[r2SCAN] MgTi2MnIr2Ga2 in P-4m2: average Bader charge of Mg = 1.58 e, average Bader charge of Ti = 1.31 e, average Bader charge of Mn = 0.46 e, average Bader charge of Ir = -2.23 e, average Bader charge of Ga = -0.09 e
[r2SCAN] HfZrP2S2 in Imm2: volume per atom = 17.9 Å³ per atom
[r2SCAN+rVV10] ordered Ba0.5Sr0.5AgAs in P-3m1: stiffness matrix element C11 = 129 GPa, stiffness matrix element C12 = 42.1 GPa, stiffness matrix element C13 = 28.3 GPa, stiffness matrix element C33 = 71.8 GPa, stiffness matrix element C44 = 32.3 GPa, stiffness matrix element C14 = 4.8 GPa
[r2SCAN] Ce2CrN3 in Immm: stiffness matrix element C44 = 131 GPa, stiffness matrix element C55 = 96.7 GPa, stiffness matrix element C66 = 78.9 GPa
[r2SCAN] La2Ni3AuSb4 in P-4m2: interband ε2 at 3 eV = 12, interband ε2 at 5 eV = 8.6
[r2SCAN+rVV10] C6H18Cl2N2O2Zn in P2_1: C 2p electron count per atom (filled states) = 3.1, band center ε_2p − E_VBM of occupied C states = -4.90 eV, O 2p electron count per atom (filled states) = 4.8, band center ε_2p − E_VBM of occupied O states = -1.83 eV, Cl 3p electron count per atom (filled states) = 5.7, band center ε_3p − E_VBM of occupied Cl states = -1.19 eV
[HSE06] C2H18N18 in P-1: theoretical E_gap = 3.37 eV
[r2SCAN+rVV10] Rb4US5 in I4/m: theoretical E_gap = 1.09 eV
[r2SCAN] ZrCuAu in I4mm: ΔHf = -0.39 eV atom⁻¹
[r2SCAN] BaCoIrP2 in I-4m2: ρλ along the worst axis = 17.3 ×10⁻¹⁶ Ω m²
[r2SCAN] NbMnNiIr in Pmmm: DOS at EF with SOC = 0.60 per eV per atom, cohesive energy including spin-orbit coupling = 5.50 eV atom⁻¹
[r2SCAN] Cu5ZnGe in C2/c: Cu 3d partial density of states at the Fermi level per eV per Cu atom = 0.091, Zn 3d partial density of states at the Fermi level per eV per Zn atom = 0.007, Ge 4s partial density of states at the Fermi level per eV per Ge atom = 0.063, Ge 4p partial density of states at the Fermi level per eV per Ge atom = 0.44
[r2SCAN] LaTc2Al2B in P4/mmm: hyperbolic bandwidth = 0.00 eV, mean imaginary part of the interband dielectric function from 800 to 2500 nm = 33
[r2SCAN] TaNb2AlB8 in P6/mmm: magnitude of the Nb quadrupole coupling constant = 30.8 MHz, frequency of the uppermost Nb NQR line = 5.14 MHz, aluminum electric field gradient (Vzz) = 0.78 ×10²¹ V/m², quadrupole asymmetry parameter for aluminum = 0.00, magnitude of the Al quadrupole coupling constant = 2.78 MHz, frequency of the uppermost Al NQR line = 0.833 MHz
[r2SCAN] Ca3Cu3Zn in C2/m: plasma energy ħω_p = 3.67 eV, Fermi-surface rms average of vF = 4.80 ×10⁵ m/s, electrical resistivity times electron MFP = 18.9 ×10⁻¹⁶ Ω m², plasma frequency along the direction where it is lowest = 2.77 eV, largest principal value of ωp = 4.25 eV, product of bulk resistivity and mean free path (ρ0λ) along the optimal axis = 15.1 ×10⁻¹⁶ Ω m²
[r2SCAN] LaYRu4 in R3m: mean Bader basin volume V_Bader of La = 19.4 Å3, mean Bader basin volume V_Bader of Y = 14.5 Å3, mean Bader basin volume V_Bader of Ru = 19.1 Å3
[r2SCAN] BaCu2Sn2 in C2/m: DOS at EF = 0.41 per eV per atom
[r2SCAN shifted to the HSE06 gap] K3CuO3 in P-1: theoretical offset of the absorption onset above the band gap = 0.06 eV, threshold energy for direct absorption of 10 per micrometer = 2.75 eV, direct contribution to the absorption coefficient at 589 nm = 0.00 per μm, theoretical maximum power conversion efficiency of a 0.5 μm thick solar cell from direct absorption = 8.1 %
[r2SCAN+U] Rb2Cr2O(AsO4)2 in Pnma: average Bader charge of Rb = 0.89 e, average Bader charge of Cr = 1.91 e, average Bader charge of As = 2.80 e, average Bader charge of O = -1.24 e
[r2SCAN] MnNi3Zn4 in Immm: Ni–Zn nearest-neighbor distance = 2.51 angstrom, Mn–Ni nearest-neighbor distance = 2.53 angstrom, minimum Zn–Zn interatomic distance = 2.53 angstrom
[r2SCAN] ScZrTi2N4 in P2/m: scandium electric field gradient (Vzz) = -0.39 ×10²¹ V/m², quadrupole asymmetry parameter for scandium = 0.36, magnitude of the Sc quadrupole coupling constant = 2.06 MHz, frequency of the uppermost Sc NQR line = 0.435 MHz, zirconium electric field gradient (Vzz) = 0.80 ×10²¹ V/m², quadrupole asymmetry parameter for zirconium = 0.68
[r2SCAN+rVV10] KTlMgBr6 in P-31c: ΔE_hull = 23 meV/atom, crystal binding energy relative to isolated atoms = 2.81 eV atom⁻¹, mass per unit volume = 4.19 g/cm3, spin-orbit-corrected formation energy per atom = -1.251 eV atom⁻¹
[r2SCAN+U] NaLi3NiTeO6 in C2: hole effective mass at 4° from the normal to the ab plane = 5.7 m0, hole effective mass along the b axis = 7.3 m0, m* of holes at 4° from the a-axis = 23 m0
[r2SCAN] PrHo3S6 in P2_1/m: conduction-band effective mass along b = 0.41 m0, electron mass 14° off the ab-plane normal = 0.90 m0, me* (14° from [100]) = 1.4 m0